Simulation summary

- the reaction Rh(Cp)* + H* → Rh* + CpH* on Rh(211): rev-vdW-DF2 (remark: this method missed its lab check; only an estimate, as no saddle converged) activation energy relative to the separately adsorbed reactants 0.86 eV
- reaction GeF2(OH)⁺(g) → GeF2⁺(g) + OH(g): ωB97M-V//ωB97X-D3(BJ) (remark: not checked against measurements) reaction energy for dissociation at 0 K 4.14 eV
- gas-phase ion-pair formation e⁻ + MgCl(OEt) → MgCl⁻ + OEt⁺ (rearranged) + e⁻: PBE0-D3(BJ)//ωB97X-D3(BJ) (remark: not checked against measurements) thermochemical onset at 0 K 8.62 eV
- single tungsten adatom on two pseudomorphic layers of Mo on W(110): r2SCAN+rVV10 (remark: the added element's arrangement is assumed) nearest-neighbor Mo distance at the lowest-energy site 2.40 Å, perpendicular height over the clean surface's highest atom, in the most favorable site 1.80 Å, Bader charge in the ground-state adsorption site -0.21 e, magnitude of the Hirshfeld atomic spin population N↑ − N↓ of the adatom at the minimum-energy site 0.00 μB
- Ba2Cd3Bi4 (Cmce), r2SCAN structure, axes a < c < b: PBEsol (remark: without dispersion, so weakly bound layers or chains may lie too far apart) ballistic conductance per unit area across the (001) plane 0.154 ×10¹⁵ S/m², ballistic conductance per unit area across the (100) plane 0.294 ×10¹⁵ S/m², ballistic conductance per unit area across the (010) plane 0.103 ×10¹⁵ S/m², ballistic conductance per unit area across the (110) plane 0.277 ×10¹⁵ S/m², ballistic conductance per unit area across the (101) plane 0.261 ×10¹⁵ S/m², ballistic conductance per unit area across the (011) plane 0.147 ×10¹⁵ S/m²
- reaction Mo(acac)3(g) + 4 chd(g) → Mo(s) + 7/2 cyclo[CH2CH2CH2CH2CHCH](g) + 3 CH3CCC(CH3)O(g) + 3 CO(g), acac: acetylacetonate, chd: 1,3-cyclohexadiene: optB88-vdW//rev-vdW-DF2 (remark: this method missed its lab check, putting depositions too far uphill) electronic contribution to the reaction energy 7.29 eV, Gibbs reaction energy at 200 °C, all gases at 1 bar each 2.94 eV, Gibbs reaction energy at 300 °C, all gases at 1 bar each 2.10 eV, Gibbs reaction energy at 400 °C, all gases at 1 bar each 1.26 eV
- cubic diamond (C), substitutional K impurity, charge +1, 2 unpaired electrons, no free-carrier scattering, 1e20 defects/cm³: HSE06 (partly with r2SCAN force constants) + T-matrix and Boltzmann transport (remark: the same calculation in r2SCAN missed its lab check on dopants that give free carriers; leaves out scattering by the defect's spin or reorientation; from a small supercell, whose images affect the defect strongly; rough, as it relaxed to another structure than r2SCAN's; that move may be an artifact of one k-point) lattice thermal conductivity (LTC) at T = 200 K 950 W/m-K, lattice thermal conductivity (LTC) at T = 400 K 507 W/m-K, lattice thermal conductivity (LTC) at T = 600 K 435 W/m-K
- one rhenium atom on an unsupported, defect-free monolayer of 1T-ZrS2: HSE06+rVV10 on r2SCAN+rVV10 geometries (remark: the same calculation in r2SCAN+rVV10 missed its lab check; may not be converged; a second code binds it more weakly) E_sheet + E_free atom − E_sheet+atom at the most stable site 4.02 eV, ETS − E_free atom for penetration through the sheet -2.26 eV
- gas-phase abstraction Hf(N(CH3)2)4 + H → Hf(CH3NCH2)(N(CH3)2)3 + H2: transition-state theory with Eckart tunneling on r2SCAN-D4//ωB97X-D3(BJ) (remark: not checked against measurements) log10 k_HPL at 100 °C (k in cm³/molecule/s) -8.7, log10 k_HPL at 200 °C (k in cm³/molecule/s) -8.8, log10 k_HPL at 300 °C (k in cm³/molecule/s) -8.9, log10 k_HPL at 400 °C (k in cm³/molecule/s) -9.0
- the gas-phase dissociation RuClBr3 → RuBr3 + Cl: ωB97M-V//ωB97X-D3(BJ) (remark: not checked against measurements) BDE(0 K) 2.46 eV
- TiN (Fm-3m), Sc_Ti at the (111) CTB with a cation twin plane: RPBE on r2SCAN geometries (remark: not checked against measurements) E_seg at the site nearest the fault plane, negative for binding 0.116 eV, segregation energy at the lowest-energy site near the fault (negative = bound) -0.041 eV
- perovskite SrTiO3:Zr (2 Zr_Ti per 8 f.u.), one quasi-random cell, stress-free, space group Cmc21, pseudocubic axes a ≤ b ≤ c: LDA (remark: the same calculation in PBEsol on the r2SCAN+rVV10 structure missed its lab check; its symmetry isn't settled) ε∞,aa 5.77, ε^∞_bb 5.77, optical dielectric constant along the c axis 5.51
- Mn solute at the (11-23)[1-100] symmetrical tilt grain boundary in hcp Ru, one solute atom per 0.83 nm²: PBEsol (remark: the same calculation in r2SCAN missed its lab check) min E_seg vs. substitutional solute in bulk Ru (E_seg < 0: segregation favored) -0.20 eV
- wurtzite AlN co-doped with Mg (25% of cation sites) and Ta (12.5% of cation sites), (0001) film at +3% biaxial strain, one quasi-random Al30Mg12Ta6N48 cell: LDA (remark: not checked against measurements) piezoelectrically stiffened longitudinal sound velocity along the c axis 6.98 km s⁻¹
- P21/c monoclinic phase of HfO2 with Cr dopants at 12.5% of cation sites and charge-neutralizing O vacancies at 3.12% of sites, stress-free, one quasi-random Hf28Cr4O62 cell: LDA (remark: not checked against measurements) pseudocubic short-axis length 5.043 Å, length of the middle pseudocubic axis 5.082 Å, largest pseudocubic lattice parameter 5.210 Å
- GaAl7N8 (Cm), interstitial Ta, an ordered alloy: G₀W₀@r2SCAN + r2SCAN relaxation energies (remark: a lower state may be missing; not converged with the cell's size; spin-orbit coupling matters here, and is left out; less sure for a partly filled d or f shell; the host's gap may be too narrow; not checked against measurements) acceptor ionization energy (-/0) 4.25 eV
- gas-phase reaction Ca(OiPr)2 → Ca(OiPr) + OiPr: PBE0-D3(BJ) (remark: not checked against measurements) bond-breaking enthalpy at 298 K 381.0 kJ mol⁻¹, ΔrS(298 K, 1 bar) 156 J/(mol K)
- first transition state in the aqueous cleavage of the Si-Si bond of Si(OH)-Si across the dimer of a nine-atom cage cut from Si(100) and capped with H (a cluster model of silicon) by OH⁻, 3 further explicit waters, etchant at 1 mol/L, direct path with no adduct; at this point: Si-O forms and Si-Si breaks: B3LYP-D4/C-PCM Si(central)–Si(leaving) bond length 2.418 Å, imaginary-mode frequency νi (magnitude) 66 cm⁻¹, d(Si–O) of the forming bond 2.699 Å, ∠(incoming group···central atom–leaving group) 178 °
- 4H-SiC, defect pair of a vacant Si site and F substituting for C, 4H polytype, charge +2, spin 3/2, on the hexagonal site of Si and the quasi-cubic site of C, about Cs symmetry, nucleus: C with 3 Si at 1.84 to 1.85 Å, with the most spin, mean of 3 alike: HSE06 (remark: a state with opposed spins is lower; not HSE06's ground state) smallest-magnitude principal component of the carbon-13 HFC tensor 13.0 MHz, A(¹³C) principal value (second largest in magnitude) 13.3 MHz, ¹³C hyperfine tensor eigenvalue with the largest absolute value 77.5 MHz, core-polarization contribution to the ¹³C isotropic hyperfine coupling constant -24.5 MHz
- amorphous InGaZnO4, O atom (neighbours Ga at 1.84 Å (which has 3 O), In at 2.14 Å (6 O), In at 2.28 Å (6 O); 2.87 Å from the defect) at an O vacancy (charge +1; the missing O was bonded to 2 Ga and 1 Zn; nearest metals Ga at 1.8 Å, Ga at 1.8 Å, Zn at 2.4 Å, Ga at 3.9 Å and In at 3.9 Å): LAK on r2SCAN geometries (remark: not checked against measurements; a learned potential made the glass; this form is never the stable one in HSE06) ¹⁷O isotropic hfcc -36.1 MHz, smallest-magnitude principal component of the oxygen-17 hyperfine interaction -21.5 MHz, ¹⁷O HFC tensor principal value of intermediate magnitude -22.2 MHz, largest-magnitude principal value of the ¹⁷O hyperfine tensor -64.6 MHz
- lone Co adatom at a square-microfaceted A step on Al(111): PBEsol (remark: the same calculation in r2SCAN+rVV10 missed its lab check on barriers; the adatom is metastable, as it's lower once it enters or rearranges the surface) activation energy for adatom hopping on the upper terrace 0.233 eV, diffusion barrier for hopping along the lower step edge 0.955 eV, downhill hopping barrier across the step, from the upper edge 1.201 eV, EES (hopping), descent saddle relative to terrace saddle 0.968 eV, step-descent barrier by exchange, from the upper step edge 0.261 eV, Ehrlich-Schwoebel (ES) barrier, exchange mechanism, as descent saddle minus terrace saddle 0.028 eV
- gas-phase reaction Al(CH3)2F → Al(CH3)F + CH3: a collision-limit estimate on PBE0-D3(BJ) with Lindemann falloff (remark: not checked against measurements) log10 of the upper limit to the rate constant in s⁻¹ at 300 °C in 100 Pa of N2 -12.6
- zincblende AlP (F-43m), B substituting for P: DD-RSH-CAM acceptor ionization energy (-/0) 0.82 eV, (-/0) defect level below the bottom of the conduction band 1.67 eV, (2-/-) defect level above the top of the valence band 1.47 eV, (2-/-) defect level below the bottom of the conduction band 1.01 eV
- amorphous SiO2 with 4.1 OH per nm²: HSE06//r2SCAN+rVV10 (remark: one small patch, and a learned potential made the glass; the surface is metastable, as it has a lower form; a thin slab's edges, which may be those of its other face) VBM energy with respect to the vacuum level -9.09 eV, absolute CBM position (vacuum level at 0) -1.75 eV